Fe5CoRh2 [I4/mmm]
functional: r2SCAN meta-GGA
formation energy: -0.2 eV/atom

Ir2Rh3 [P-1]
functional: r2SCAN meta-GGA
lattice constant a: 3.816 Å
lattice constant b: 6.033 Å
lattice constant c: 6.038 Å

Hf5Te4 [I4/m, tetragonal], hafnium-site rhenium (Re_Hf) (12-fold site), 1 out of 15
functional: PET-OMat-S (machine-learned potential)
substitution energy: 0.7 eV

(001)-oriented TaRh2 surface [Cmcm, orthorhombic], slab thickness = 9.7 Å
functional: r2SCAN meta-GGA
mean distance to the nearest neighbour: 2.635 Å
distance between the film's outermost nuclei: 7.831 Å
shortest distance between two atoms: 2.580 Å

Sr2RuGa [R3m]
functional: HSE06 hybrid DFT
density of states within about 0.4 eV of the Fermi level: 0.574 states/eV per atom

Cd2OTe [I-42d], neutral Cd vacancy, 32-atom cell
functional: HSE06 hybrid DFT
density of states within about 0.4 eV of the Fermi level: 0.029 states/eV per atom

GaAlBAs3 [Imm2], (010) surface, 11.3 Å film
functional: HSE06 hybrid DFT
mean distance to the nearest neighbour: 2.266 Å
distance between the film's outermost nuclei: 10.15 Å
shortest distance between two atoms: 2.046 Å

Sn2InSbSe5 [P2_1, monoclinic], tin-site aluminum (Al_Sn) (2-fold site), 1 out of 8
functional: HSE06 hybrid DFT
calculated widest gap near the Fermi level: 1.190 eV
calculated gap between filled and empty levels: 0.000 eV

KICl2 [C2/c, monoclinic], neutral potassium self-interstitial (K_i), 32-atom host supercell
functional: r2SCAN meta-GGA
net spin moment of the cell: 1 μB
largest spin moment on one atom: 0.185 μB

Mg3CdHf4Bi4 [Amm2, orthorhombic]
functional: PET-OMat-S (machine-learned potential)
transverse speed of sound in a polycrystal: 1.554 km/s
elastic Debye temperature: 177.3 K

(110)-oriented Zr3Ti2Zn surface [P4/mmm, tetragonal], slab thickness = 6.4 Å
functional: DFT-LDA
remark: doubtful
density of states within about 0.2 eV of the Fermi level: 1.528 states/eV per atom

ZrPd6Bi [P4/mmm], neutral Zr-on-Pd antisite (next to 8 Pd and 4 Zr), 32-atom cell
functional: r2SCAN meta-GGA
mean outward shift of the defect site's first shell of neighbours: 0.038 Å
largest shift of a host atom: 0.178 Å

MnIn2SnO6 [R3, rhombohedral], neutral manganese self-interstitial (Mn_i), 40-atom cell, chemical potentials of the pure elements
functional: r2SCAN meta-GGA
formation energy: 3.3 eV

(100)-oriented SrAc2S2H4 surface [I4/mmm, tetragonal], slab thickness = 4.2 Å
functional: vdW-DF-cx
calculated smallest direct gap: 2.090 eV

BaHBr2 [P2/m]
functional: DSH
calculated band gap: 7.2 eV

TaSnPtS6 [P1], V substituting for Ta, 1 in 4
functional: r2SCAN meta-GGA
spin polarisation near the Fermi level: -1.91 %
net spin moment of the cell: 2.079 μB
largest spin moment on one atom: 2.092 μB

SnGe7Se3Te5 [Pm]
functional: DFT-LDA
calculated gap between filled and empty levels: 0.172 eV

(010)-oriented β-B2O3 surface, slab thickness = 9.2 Å
functional: HSE06 hybrid DFT
calculated band gap: 8.5 eV
experimental value: bulk B2O3 (amorphous): optical gap 7.2 eV

Ga6AlSb7 [Cm, monoclinic], gallium-site germanium (Ge_Ga) (site 2 of 6), 1 out of 18
functional: r2SCAN meta-GGA
lattice constant a: 7.553 Å
lattice constant b: 4.364 Å
lattice constant c: 24.89 Å
mean distance from the doped site to its 4 nearest neighbours: 2.707 Å
change in volume per atom: 0.883 %

BaWO4 [C2/c, monoclinic], tungsten-site zinc (Zn_W), 1 out of 4
functional: r2SCAN meta-GGA
substitution energy: 11.9 eV

MgZnSeTe [R3m, rhombohedral]
functional: DFT (PBEsol)
lattice constant a: 4.260 Å
lattice constant c: 20.80 Å
density: 4.513 g/cm³
mean distance to the nearest neighbour: 2.526 Å
mean distance from Zn to its 4 nearest neighbours: 2.579 Å

(110)-oriented AgCu2Al surface [P4mm, tetragonal], slab thickness = 8.7 Å
functional: r2SCAN+D3(BJ)+SOC
remark: doubtful: it includes the strain energy of another functional's geometry
surface energy: 1.6 J/m2

Sr3CoC3N3 [P63/m], Fe substituting for Co, 1 in 4
functional: DFT-LDA
net spin moment of the cell: 0.925 μB
largest spin moment on one atom: 0.064 μB

scheelite-type ZrSiO4, silicon-site iron (Fe_Si), 1 out of 8
functional: PBEsol+DMFT
largest lasting moment of a d shell in the paramagnet: 3.727 μB
largest instantaneous moment of a d shell: 3.852 μB

W4C3 [I4/mmm], P substituting for C (site 2 of 2), 1 in 15
functional: DFT (PBEsol)
density of states within about 0.4 eV of the Fermi level: 0.427 states/eV per atom

GdH2O2Cl [P2_1/m, monoclinic], neutral hydrogen-site vacancy (V_H) (site 2 of 2), 24-atom host supercell
functional: DFT (PBEsol)
mean outward shift of the defect site's first shell of neighbours: 0.185 Å
largest shift of a host atom: 0.185 Å

YIr2Si2 [P4/nmm, tetragonal], neutral silicon-site vacancy (V_Si) (5-fold site), 30-atom cell, chemical potentials of the pure elements
functional: r2SCAN meta-GGA
remark: doubtful: it includes the strain energy of another functional's geometry
formation energy: 3.9 eV

Y5Au4Al [P4/mmm, tetragonal]
functional: PET-OMat-S (machine-learned potential)
remark: without LO-TO splitting
highest zone-center phonon frequency: 221 cm-1

Ni5GaAs [P4/mmm, tetragonal], arsenic-site silicon (Si_As), 1 out of 4
functional: DFT-LDA
density of states within about 0.4 eV of the Fermi level: 0.598 states/eV per atom

AgGaO2 [Pna21], (100) surface, 13.6 Å film
functional: DFT (PBEsol)
ionization energy: 5.6 eV

In2AlAs3 [C2221], (110) surface, 16.9 Å film
functional: HISS
calculated smallest direct gap: 1.639 eV

CaMg8Pd4 [C2/m, monoclinic], calcium-site titanium (Ti_Ca), 1 out of 4
functional: DFT (PBEsol)
lattice constant a: 10.87 Å
lattice constant b: 9.300 Å
lattice constant c: 5.620 Å
mean distance from the doped site to its 20 nearest neighbours: 3.406 Å
change in volume per atom: -1.169 %